Calculated properties

Calculations on Zn₃Se₂Te (Imm2) with HSE06 hybrid DFT yield a frequency of the lowest Γ-point optical mode (negative values denote imaginary frequencies) of 61.64 1/cm. With DFT (PBEsol), we obtain for TaYGe (P4/nmm) a frequency of the lowest Γ-point optical mode (negative values denote imaginary frequencies) of 112.5 1/cm. With r2SCAN meta-GGA, we obtain for Nb₃TaAs₂P₂ (Cm) a frequency of the lowest Γ-point optical mode (negative values denote imaginary frequencies) of 134.6 1/cm. Calculations on PdCuAs (P4/nmm) with HISS yield a frequency of the lowest Γ-point optical mode (negative values denote imaginary frequencies) of 55.97 1/cm. Calculations on elemental nitrogen (N) (C222₁) with r2SCAN+D3(BJ) yield a frequency of the lowest Γ-point optical mode (negative values denote imaginary frequencies) of 37.41 1/cm. Calculations on B19 AuTi with EAM (force field) yield a frequency of the lowest Γ-point optical mode (negative values denote imaginary frequencies) of 49.30 1/cm. With HSE06 hybrid DFT, we obtain for awaruite (FeNi₃) (ε_biax = +2.4% in the (001) plane) a frequency of the lowest Γ-point optical mode (negative values denote imaginary frequencies) of 192.6 1/cm. With DFT (PBEsol), we obtain for PbSn₂Si (I-42d) (-1% [110] uniaxial strain) a frequency of the lowest Γ-point optical mode (negative values denote imaginary frequencies) of 28.43 1/cm. With r2SCAN meta-GGA, we obtain for CdZn₂HgTe₄ (Pm) a frequency of the lowest Γ-point optical mode (negative values denote imaginary frequencies) of 24.60 1/cm. Calculations on wurtzite MgTe (P63mc) with WC yield a frequency of the lowest Γ-point optical mode (negative values denote imaginary frequencies) of 35.90 1/cm. Calculations on Ga₆NP₄As (P3m1) with DFT (PBEsol) yield a frequency of the lowest Γ-point optical mode (negative values denote imaginary frequencies) of 45.94 1/cm. Calculations on RhGeO4 (Cmmm) (+1% uniaxial strain along [010]) with HSE06 hybrid DFT yield a frequency of the lowest Γ-point optical mode (negative values denote imaginary frequencies) of 154.0 1/cm. With AM05, we obtain for Sc₃CdN (Pm-3m) a frequency of the lowest Γ-point optical mode (negative values denote imaginary frequencies) of 140.8 1/cm. Calculations on Zn₂CsBO₃Cl₂ (R32) (ε_biax = -1% in the (0001) plane) with r2SCAN meta-GGA yield a frequency of the lowest Γ-point optical mode (negative values denote imaginary frequencies) of 33.14 1/cm. With HSE06 hybrid DFT, we obtain for Cu3Au-type Ir₃Ti (pressure: 2 GPa) a frequency of the lowest Γ-point optical mode (negative values denote imaginary frequencies) of 137.4 1/cm. With MACE-MPA-0 (machine-learned potential), we obtain for Zn₅CdMgS₇ (R3m) a frequency of the lowest Γ-point optical mode (negative values denote imaginary frequencies) of 28.17 1/cm. With r2SCAN meta-GGA, we obtain for Ag8Al (I4/mmm) (-3% biaxial strain in the (110) plane) a frequency of the lowest Γ-point optical mode (negative values denote imaginary frequencies) of 83.07 1/cm. With r2SCAN meta-GGA, we obtain for Sr2CdO3 (Immm) a frequency of the lowest Γ-point optical mode (negative values denote imaginary frequencies) of 65.11 1/cm, an average ε∞ of 4.135 and a polarization-averaged long-wavelength refractive index of 2.034. With optB88-vdW, we obtain for L12 Pt₃Hf a frequency of the lowest Γ-point optical mode (negative values denote imaginary frequencies) of 106.4 1/cm. Calculations on CsCl-type VFe (ε_biax = -3% in the (001) plane) with DFT-LDA (remark: doubtful) yield a frequency of the lowest Γ-point optical mode (negative values denote imaginary frequencies) of 189.1 1/cm. Calculations on CdAg₂SiSeTe₃ (Cm) with HISS yield a frequency of the lowest Γ-point optical mode (negative values denote imaginary frequencies) of 34.94 1/cm. With DFT (PBEsol), we obtain for GaPt₂Ti₃ (P4/mmm) a frequency of the lowest Γ-point optical mode (negative values denote imaginary frequencies) of 68.86 1/cm, a ρab (phonon-limited, 300 K) of 27.07 uOhm cm, an e-ph resistivity at 300 K (I ∥ c) of 25.94 uOhm cm, an electron-phonon coupling strength λ of 0.456 and a mean free path le of conduction electrons at 300 K of 3.634 nm. With DFT (PBEsol), we obtain for vanadium(II) oxide (VO) (P4/nmm) (shear strain of +2.25% between the [100] and [001] directions) a frequency of the lowest Γ-point optical mode (negative values denote imaginary frequencies) of 176.8 1/cm. With GAM, we obtain for cadmium metatantalate (CdTa₂O₆) (Imm2) a frequency of the lowest Γ-point optical mode (negative values denote imaginary frequencies) of -132.9 1/cm. Calculations on Mg2NiAu (Fm-3m) with PET-OMat-S (machine-learned potential) yield a frequency of the lowest Γ-point optical mode (negative values denote imaginary frequencies) of 91.56 1/cm. Calculations on Sn₃S₂Se₄ (P-3m1) ((0001) biaxial strain, ε∥ = +4.5%, ε⊥ = 0) with DFT-LDA yield a frequency of the lowest Γ-point optical mode (negative values denote imaginary frequencies) of 10.06 1/cm. Calculations on MgBeZn2Te4 (R3m) (-1.6% biaxial strain in the (10-10) plane) with DFT (PBEsol) yield a frequency of the lowest Γ-point optical mode (negative values denote imaginary frequencies) of 29.28 1/cm. With DFT (PBEsol), we obtain for Al₄Ni₅Sc (P4/mmm) a frequency of the lowest Γ-point optical mode (negative values denote imaginary frequencies) of 84.63 1/cm, a ρab (phonon-limited, 300 K) of 8.652 uOhm cm, an e-ph resistivity at 300 K (I ∥ c) of 12.62 uOhm cm, an electron-phonon coupling strength λ of 0.305 and a mean free path le of conduction electrons at 300 K of 11.57 nm. With PET-OMat-S (machine-learned potential), we obtain for ZrPd (P4/nmm) a frequency of the lowest Γ-point optical mode (negative values denote imaginary frequencies) of 93.32 1/cm. With PET-MAD-S 1.6 (machine-learned potential), we obtain for Zn₂NbTi (P4/mmm) (+1% [100] uniaxial strain) a frequency of the lowest Γ-point optical mode (negative values denote imaginary frequencies) of 156.6 1/cm. Calculations on BiAuS₂ (R-3m) (ε_biax = +0.75% in the (0001) plane) with DFT (PBEsol) yield a frequency of the lowest Γ-point optical mode (negative values denote imaginary frequencies) of 42.71 1/cm, an average ε∞ of 9.872 and a polarization-averaged long-wavelength refractive index of 3.142. Calculations on RhCuScSi₂ (I-4m2) with HSE06 hybrid DFT yield a frequency of the lowest Γ-point optical mode (negative values denote imaginary frequencies) of 125.8 1/cm.